First-principles data

- MgZn5O6 (space group Cm), -0.8% (001) biaxial strain: rigid-ion Morse (force field) average volume per atom 11.6 Å3/atom